DFT results

Calculations on Na3AgGe2S6 in P1 with r²SCAN (remark: doubtful: the cell and its end members may not have kept one structure) yield a mixing enthalpy with respect to Cmc21 Ag2GeS3 and Cmc21 Na2GeS3 of 10.09 meV per atom.